{"formula": "InGaZnO4 in a low-density amorphous state at 5.53 g/cm³", "case": "In atom (neighbours O at 2.09, 2.10, 2.23 and 2.31 Å; nearest metal In at 3.10 Å; 1.72 Å from the defect) with the most spin in its sphere at an O vacancy holding one H (charge 0; as H on metal; the missing O was bonded to 2 In and 1 Ga; nearest metals In at 1.7 Å, In at 2.1 Å, Ga at 2.9 Å, Zn at 3.0 Å and Ga at 3.1 Å)", "xc": "HSE06 on r2SCAN geometries", "remark": "a learned potential made the glass; it may ionize in a larger cell; this form is never the stable one in HSE06", "local s spin magnetization inside the PAW sphere [electrons]": 0.165, "atomic p spin population (PAW sphere) [electrons]": 0.088, "n_d↑ − n_d↓ in the atom's PAW sphere [electrons]": 0.008}
{"formula": "amorphous ternary oxide containing gallium and zinc in a mole ratio of 2 to 1", "case": "Zn atom (neighbours O at 1.93, 1.96, 2.00 and 2.02 Å; nearest metal Ga at 3.18 Å; 4.7 Å from the defect) at an O vacancy holding one H (charge 0; as H on metal; the missing O was bonded to 2 Ga and 1 Zn; nearest metals Zn at 1.7 Å, Ga at 2.1 Å, Ga at 2.5 Å, Ga at 3.0 Å and Ga at 3.2 Å)", "xc": "LAK on r2SCAN geometries", "remark": "a learned potential made the glass; it may ionize in a larger cell; this form is never the stable one in HSE06", "local s spin magnetization inside the PAW sphere [electrons]": 0.003, "atomic p spin population (PAW sphere) [electrons]": 0.001, "n_d↑ − n_d↓ in the atom's PAW sphere [electrons]": 0.001}
{"formula": "amorphous Ga-Zn oxide (Ga:Zn = 1:5)", "case": "Zn atom (neighbours O at 1.93, 1.97 and 2.04 Å; nearest metal Zn at 2.75 Å; 2.04 Å from the defect) at an O vacancy holding one H (charge 0; as H on metal; the missing O was bonded to 4 Zn; nearest metals Zn at 2.0 Å, Zn at 2.0 Å, Zn at 2.1 Å, Zn at 2.3 Å and Zn at 3.5 Å)", "xc": "LAK on r2SCAN geometries", "remark": "a learned potential made the glass; it may ionize in a larger cell; this form is never the stable one in HSE06", "local s spin magnetization inside the PAW sphere [electrons]": 0.068, "atomic p spin population (PAW sphere) [electrons]": 0.059, "n_d↑ − n_d↓ in the atom's PAW sphere [electrons]": 0.006}
{"formula": "amorphous ternary oxide containing gallium and zinc in a mole ratio of 5 to 1", "case": "O atom (neighbours Ga at 1.79 Å (which has 3 O), Ga at 2.02 Å (5 O), Ga at 2.16 Å (5 O); 3.0 Å from the defect) at an O vacancy (charge +1; the missing O was bonded to 3 Ga; nearest metals Ga at 1.5 Å, Ga at 1.7 Å, Ga at 3.0 Å, Ga at 3.2 Å and Ga at 3.6 Å)", "xc": "r2SCAN", "remark": "a learned potential made the glass; this form is never the stable one in HSE06", "local s spin magnetization inside the PAW sphere [electrons]": 0.003, "atomic p spin population (PAW sphere) [electrons]": 0.074}